Simulation summary

Within r2SCAN, tetragonal TiNH in #129 is found to have an a of 3.491 angstrom, a unit-cell parameter c of 4.681 angstrom, a density of 3.661 g/cm^3, a mean nearest-neighbour (NN) spacing of 2.067 angstrom and an average distance d<sub>avg</sub> from Ti to the 8 nearest atoms of 2.111 angstrom.
Within r2SCAN+D3(BJ)-ATM, the (100) surface of Ag3AsS4 in I-42m (14.1 Å film) is found to have a specific surface energy of 0.5 J m-2.
cubic ZrCo<sub>2</sub>Al in #221 was studied in PBEsol, where its total magnetic moment per atom equals 0.2 μ_B/atom. In the lab, ZrCo2Al (L2_1, Fm-3m) shows a saturation moment per atom of 0.152 μB.
A substitutional Ca impurity at the Sr site (3-fold site) in hexagonal Sr<sub>5</sub>Bi<sub>3</sub> in #193 (1 in 20) was studied in HSEsol, where its density of states within about 0.4 eV of the Fermi energy equals 0.236 states/eV per atom.
Within r2SCAN+D3(BJ), a substitutional As impurity at the S site (site 4 of 8) in trigonal WMo<sub>2</sub>VS<sub>8</sub> in #156 (1 in 24) is found to have a density of states within about 0.4 eV of the Fermi energy of 0.158 states/eV per atom, a spin polarization near the Fermi level of 24.33 %, a net spin magnetic moment per cell of 2.586 Bohr magnetons and a max. atomic spin moment m<sub>s</sub> of 0.839 Bohr magnetons.
monoclinic MnAu<sub>8</sub>Cu<sub>2</sub> in #12 was studied in r2SCAN, where its density of states within about 0.4 eV of the Fermi energy equals 0.282 states/eV per atom, its spin polarization near the Fermi level equals -2.95 % and its max. atomic spin moment m<sub>s</sub> equals 4.376 Bohr magnetons.
A substitutional Sr impurity at the Ba site (4-fold site) in orthorhombic Ba<sub>5</sub>Ga<sub>2</sub>Sb in #69 (1 in 20) was studied in r2SCAN, where its a equals 12.35 angstrom, its cell parameter along the b axis equals 12.36 angstrom, its unit-cell parameter c equals 16.82 angstrom, its average nearest-neighbor distance at the 4-coordinate dopant site equals 3.533 angstrom and its change in average atomic volume equals -0.403 %.
An ultrathin sheet of orthorhombic WSSe in #51 (4 layers) was studied in PBEsol, where its EA equals 4.0 eV.
orthorhombic LaIrAl in #62 was studied in rev-vdW-DF2, where its density of states within about 0.4 eV of the Fermi energy equals 0.596 states/eV per atom.
Within PET-MAD-S 1.6 (machine-learned potential), orthorhombic Pd<sub>6</sub>AuIn<sub>5</sub> in #71 is found to have a G<sub>VRH</sub> of 24.94 GPa, an isotropic Young's modulus in the Voigt–Reuss–Hill (VRH) scheme of 69.99 GPa, an isotropic Poisson ratio (VRH) of 0.403, a polycrystalline longitudinal sound velocity of 3.689 km/s, a transverse wave speed c<sub>T</sub> in a polycrystalline solid of 1.484 km/s and a Debye temperature from elastic constants of 193.8 K.
Within HSE06, Pb4SnSe2Te3 in Cm is found to have a computed smallest direct gap of 0.876 eV.
Within PBEsol, Se substituting for As (site 4 of 8) in In3Ga2Al3As8 in Cm (1 in 24) is found to have a computed energy of the lowest unoccupied state relative to the highest occupied state of 0.000 eV.